First-principles data

cubic diamond (C), substitutional Re dopant (ReC), charge 0, spin 1/2, about D2d symmetry, nucleus: C with 4 C at 1.53 to 1.55 Å, 4.39 Å from the atom with the most spin, mean of 4 alike by r2SCAN on HSE06 geometries (remark: in a test radical the isotropic part was over 25% off the all-electron value) => carbon-13 contact hyperfine coupling 1.59 MHz, b(¹³C) (where A∥ = a + 2b) 0.24 MHz
4H-SiC, C interstitial paired with a Mg atom occupying a Si lattice site (Cᵢ–Mg_Si), 4H polytype, charge +1, spin 1/2, on the quasi-cubic site of Si, about Cs symmetry, nucleus: C with 1 C at 1.52 Å and 3 Si at 1.91 to 1.95 Å, 1.52 Å from the atom with the most spin by r2SCAN on HSE06 geometries (remark: in a test radical the isotropic part was over 25% off the all-electron value) => carbon-13 contact hyperfine coupling 3.86 MHz, b(¹³C) (where A∥ = a + 2b) 6.95 MHz